[optB88-vdW//rev-vdW-DF2] the reaction SiHF2* → SiHF* + F* on Ru(0001) (remark: not checked against measurements; a bond is so stretched that an adsorbate may be little more than its pieces): ΔrE for separately adsorbed species = 0.89 eV